First-principles data

Formula  Symmetry  System  Theory  Electron affinity (EA) [eV]
Ge3S2I2  C2/m, #12  two-dimensional structure, 1L nanosheet  r2SCAN+rVV10  4.06
SrAuSbSe3 (010) surface  P21/m, #11  film 8.0 angstroms in thickness  HISS  3.91
Rb2NaMnO4 (010) surface  P21/m, #11  film 5.9 angstroms in thickness  HSE06 hybrid DFT  1.18
β-TeI  C2/m  sheet, 2 layers  r2SCAN+D3(BJ)  4.86
Li2TaO3 (010) surface  C2/m, #12  film 13.2 angstroms in thickness  LAK  2.75
Hg3SSe2 (100) surface  Cmc21, #36  film 6.4 angstroms in thickness  HLE17  5.41
CsAgSnCl6  P312  (11-20) surface, 13.6 Å film  HSEsol  4.45
MgSi2O5 (001) surface  Cmcm, #63  film 4.8 angstroms in thickness  r2SCAN+D3(BJ)-ATM  3.73
ScCuSnS3 (110) surface  Cmc21, #36  film 3.6 angstroms in thickness  HSE06 hybrid DFT  2.96
BaHfAs2 (11-20) surface  R-3m, #166  film 8.0 angstroms in thickness  GGA-PBEsol  3.26
Mg5SSe4 (010) surface  Immm, #71  film 5.4 angstroms in thickness  HSE06 hybrid DFT  2.65
Ga2SeS  -  N-on-S substitution in a sheet, on 1 of 8 sublattice sites  r2SCAN meta-GGA  5.53
RbLiCl2 (100) surface  Cmcm, #63  film 6.1 angstroms in thickness  HSE06 hybrid DFT  1.39
CuGeAsS (11-20) surface  R3m, #160  film 3.8 angstroms in thickness  HSE12s  4.04
Hg2SiS4  I-42m  (101) surface, 15.1 Å film  r2SCAN+D3(BJ)  4.65
Mg2Cd2STe3 (010) surface  Cm, #8  film 8.9 angstroms in thickness  r2SCAN+D4  3.47
ZrSnS2Se2  Pmn21, #31  two-dimensional structure, thickness of 2 layers  HSE06+D3(BJ)  6.02
SrSnS2 (100) surface  P21/m, #11  film 4.2 angstroms in thickness  HISS  2.08
CaTiF6 (100) surface  C2/m, #12  film 12.3 angstroms in thickness  GGA-PBEsol  4.62
Hg2SeTe (110) surface  I-42d, #122  film 4.5 angstroms in thickness  r2SCAN meta-GGA  3.92
ZnTa2O6 (100) surface  Imm2, #44  film 11.3 angstroms in thickness  r2SCAN meta-GGA  3.10
Pb4SnSe4Te (11-20) surface  R-3m, #166  film 4.3 angstroms in thickness  GGA-PBEsol  3.45
HgGeSb2 (110) surface  I-42d, #122  film 4.5 angstroms in thickness  DFT-LDA  4.44
Rb2LiIrH6 (11-20) surface  P-3m1, #164  film 8.9 angstroms in thickness  DFT-LDA  1.99